First-principles data

Within HSE06 on r2SCAN geometries, a Ga atom (bonded to 5 O at 1.91 to 2.01 Å) in InGaZnO4 in the amorphous phase (pristine structure from quench run 6) (remark: such values missed their lab check; a learned potential made the glass) is found to have a quadrupole coupling C_Q of ⁷¹Ga of 23.1 MHz.

Within transition-state theory on optB88-vdW//r2SCAN+rVV10, MoCl5 adsorbed on a full inhibitor layer of 1,3-diisopropylimidazol-2-ylidene (bound by IiPr + H* → C9H17N2*; 0.7 per nm²) on OH-terminated amorphous SiO2 (4.1 OH nm⁻²) (1.45 nm² supercell, gas pressure 10 Pa) (remark: not checked against measurements; one patch of a glass that a learned potential made; the slab has a lower form; with estimated vibrations) is found to have a log10 of the equilibrium fractional coverage by the intact molecule, ignoring reactions (400 °C) of 0.0.

Within HSE06 (partly with r2SCAN force constants) + T-matrix and Boltzmann transport, Sn on Hf's site in monoclinic HfO2 (P21/c) (charge -2, no free-carrier scattering, 1e20 defects/cm³) (remark: the same calculation in r2SCAN missed its lab check on dopants that give free carriers; the defect's scattering is probably a little low; the host's anharmonic force constants fit less well than usual) is found to have a mean phonon-defect scattering rate from the force-constant change alone (1.5 THz) of 6.1 ns⁻¹, a mean phonon-defect scattering rate from the force-constant change alone (2 THz) of 27 ns⁻¹, a mean phonon-defect scattering rate from the force-constant change alone (3 THz) of 84 ns⁻¹, a mean phonon-defect scattering rate from the force-constant change alone (4 THz) of 76 ns⁻¹, a mean phonon-defect scattering rate from the force-constant change alone (6 THz) of 95 ns⁻¹ and a mean phonon-defect scattering rate from the force-constant change alone (8 THz) of 130 ns⁻¹.

Within RPBE-D3//r2SCAN+rVV10, N2H4 adsorbed on the fluorinated wurtzite ZnO(10-10) surface with a surface F density of 11.9 nm⁻² (undissociated, 0.75 molecules/nm²) (remark: not checked against measurements; the surface is metastable, as it has a lower form; a bond of the surface opens) is found to have an adsorption energy (negative if bound) of -1.56 eV.

An ordered monolayer of the thiol C8H18S (R-SH → RS* + H*, R = octyl, H* on a surface anion) on bare AlN(10-10) (2.59 molecules per nm², 2 per cell) was studied in rev-vdW-DF2 (remark: this kind of calculation missed its lab check; such tilts were far too large), where its mean tilt of the tails from the surface normal equals 63 degrees.

Within HSE06 hybrid DFT, a substitutional Zr impurity at the Ta site (Zr_{Ta}) in B-Ta2O5 is found to have a distance from the Zr atom to its nearest neighbour, O (charge +1) of 1.94 Å, a displacement of the Zr atom from the lattice site (charge +1) of 0.27 Å, a distance from the Zr atom to its nearest neighbour, O (charge -1) of 1.94 Å and a displacement of the Zr atom from the lattice site (charge -1) of 0.04 Å.

Within a collision-limit estimate on PBE0-D3(BJ) with Lindemann falloff, the gas-phase reaction RhF4 → RhF3 + F (remark: not checked against measurements) is found to have a log10 of an upper bound on the rate constant in s⁻¹ (300 °C, in 100 Pa of N2) of -9.5.

Within DD-RSH-CAM, Ta in an interstitial position (Ta_{i}) in 4H-SiC (remark: a lower state may be missing; spin-orbit coupling matters here, and is left out; less sure for a partly filled d or f shell; this method missed its lab check) is found to have a transition level above valence band (+4/+3) of 0.40 eV, a transition level below conduction band (+4/+3) of 2.94 eV, a transition level above valence band (+3/+2) of 1.22 eV, a transition level below conduction band (+3/+2) of 2.12 eV, a transition level above valence band (+2/+1) of 1.78 eV and a transition level below conduction band (+2/+1) of 1.56 eV.

Within r2SCAN+rVV10, a Hf atom (in C4H12HfO4; bonded to 4 O, and to 2 Cl of the surface) of reacted Hf(OMe)4 (turned into C4H12Cl2HfO4 (with Cl2 from the slab, on Si)) on Si(100)-(2×1) with two Cl atoms per dimer, one at each end (adsorption density 0.85 nm⁻²) (remark: other products may be lower) is found to have a shortest bond length Hf-O of 1.89 Å, a longest bond length Hf-O of 2.41 Å, a shortest bond length Hf-Cl (to the surface) of 2.38 Å, a longest bond length Hf-Cl (to the surface) of 2.50 Å and a height above the adsorbate-free surface's top heavy atom of 1.1 Å.

O-vacancy defect near the interface of an amorphous Al2O3 film on amorphous InGaZnO4 (1.4 Å into the amorphous Al2O3 from interface 2, total charge +2, reaction: H in the O vacancy + H on a nearby anion → the vacancy + H2) was studied in HSE06 hybrid DFT (remark: one path at one site in one model; the start differs between HSE06 and r2SCAN; the end differs between HSE06 and r2SCAN; not checked against measurements), where its reaction energy (final less initial state) equals 0.89 eV.

Within scalar-relativistic r2SCAN, a neutral Ca atom interacting with a neutral Zr atom in vacuum (lowest-lying state found, unrestricted orbitals) is found to have an expectation value of S² (0.6 Å apart) of 2.01, an expectation value of S² (0.7 Å apart) of 0.00, an expectation value of S² (0.8 Å apart) of 2.01, an expectation value of S² (0.9 Å apart) of 2.01, an expectation value of S² (1 Å apart) of 6.01 and an expectation value of S² (1.1 Å apart) of 6.01.

Within HSE06 (relaxed in HSE06), a substitutional nitrogen impurity (N_O) in an amorphous oxide of In and Ga in the atomic ratio 1:5 (O position with first-shell Ga at 1.84, 1.90, 1.98 Å in the undefected host, EF at the CB minimum, (1/2)N2 and (1/2)O2 as energy references) (remark: a learned potential made the glass; not checked against measurements, and a related check on crystals missed; one site in one model) is found to have a formation energy (charge +1) of 5.47 eV and a formation energy (charge 0) of 4.59 eV.

A Zn atom (bonded to 5 O; to 4 O without the defect; 3.70 Å from the defect) at an O vacancy (charge 0; the missing O was bonded to 1 Ga and 3 Zn; nearest metals Ga at 1.6 Å, Zn at 1.6 Å, Zn at 1.9 Å, Zn at 2.5 Å and Zn at 3.3 Å) in non-crystalline In–Ga–Zn oxide with [In]:[Ga]:[Zn] = 1:3:6 was studied in r2SCAN meta-GGA (remark: such values missed their lab check; a learned potential made the glass), where its quadrupole coupling C_Q of ⁶⁷Zn equals -18.4 MHz and its field-gradient asymmetry η equals 0.74.

Within CCSD(T)//ωB97X-D3(BJ), the fragmentation of InH into indium and hydrogen atoms in the vapor phase (remark: not checked against measurements) is found to have a bond dissociation energy at 0 K of 2.46 eV.

Within rev-vdW-DF2, the surface reaction C2H2_ads → CHC_ads + H_ads on single-crystal Rh(111) (remark: not checked against measurements) is found to have a reaction energy (each species adsorbed separately) of 0.27 eV.

A substitutional O impurity at the N site (O_{N}) in BN (F-43m) (in the q = +1 charge state) was studied in r2SCAN meta-GGA (remark: such values missed their lab check), where its initial-state N 1s binding-energy shift from the perfect crystal (mean over 12 atoms 2.5 Å from the defect's centre) equals 0.80 eV.

In-substituted wurtzite AlN (8.33% cation-site substitution) ((0001) thin film under -1% biaxial strain, one quasirandom Al44In4N48 supercell) was studied in r2SCAN meta-GGA (remark: not checked against measurements), where its lattice constant a equals 3.111 Å and its lattice constant c equals 5.072 Å.

the decomposition of chemisorbed or physisorbed AlHI2 to surface-bound AlHI and I on Al/Rh-terminated RhAl(110) was studied in rev-vdW-DF2 (remark: this method missed its lab check; a bond is so stretched that an adsorbate may be little more than its pieces), where its activation barrier from the adsorbed reactant equals 0.11 eV.

Within scalar-relativistic r2SCAN, a neutral Ca atom interacting with a neutral Ba atom in vacuum (lowest-lying state found, unrestricted orbitals) is found to have an expectation value of S² (0.7 Å apart) of 2.01, an expectation value of S² (0.8 Å apart) of 2.00, an expectation value of S² (0.9 Å apart) of 2.00, an expectation value of S² (1 Å apart) of 6.01, an expectation value of S² (1.1 Å apart) of 6.02 and an expectation value of S² (1.2 Å apart) of 6.05.

A Zr-site vacancy (V_{Zr}) in ZrHfO4 (Pc) (polar orthorhombic phase, Hf and Zr in alternate (001) planes, charge -1, spin 1/2, about C1 symmetry, nucleus: Hf with 7 O at 2.02 to 2.24 Å, 4.57 Å from the atom with the most spin) was studied in DD-PBE0 on HSE06 geometries (remark: the state is in doubt), where its net spin on the atom (in its Voronoi cell) equals 0.001 electrons.

Within optB88-vdW//r2SCAN+rVV10, the reaction C3H8ClSi* + H2O → SiMe3Cl + OH* at a full inhibitor layer of chlorotrimethylsilane (bound by SiMe3Cl → SiC3H8Cl* + ½ H2; 1.9 per nm²) on bare ruthenium(0001) (1.57 nm² surface unit cell) (remark: r2SCAN+rVV10 missed its lab check on layers' densities and losses; a barrierless path may exist; other bonds change too; some of the layer's molecules broke further as it was packed; the reference surface relaxed to a lower form; the surface rearranged as it relaxed) is found to have a largest barrier from a minimum on the path itself of 0.56 eV.

Within r2SCAN meta-GGA, in-plane Al-vacancy migration at the Σ3(111)[1-10] symmetric tilt GB in RuAl (CsCl type) (remark: not checked against measurements) is found to have a migration barrier (along [1-10]) of 2.07 eV and a migration barrier (along [11-2]) of 2.07 eV.

Within r2SCAN meta-GGA, H in an interstitial position (H_{i}) in c-BAs (lowest-energy state along the hop path) (remark: not checked against measurements) is found to have a relaxation volume (charge -1, Fermi level at the valence band top) of 6.6 Å³ and a relaxation volume (charge -1, Fermi level at the conduction band bottom) of 7.7 Å³.

a neutral B atom interacting with a neutral Cs atom in vacuum (lowest-lying state found, unrestricted orbitals) was studied in scalar-relativistic ωB97M-V (remark: unlike r2SCAN's), where its net number of unpaired spins (0.8 Å apart) equals 0.00.